First-principles data

Formula  Symmetry  System  Method  Closest Ar-Al contact [Å]  Closest Ar-Ru contact [Å]  Distance from Ar to the nearest ideal Al lattice site (vacant) [Å]
tetragonal Ru2Al3  I4/mmm  Ar_i, preferred site, Ar with 2 Al and 4 Ru as neighbors, host Al displaced from regular lattice positions  r2SCAN  2.25  2.34  1.54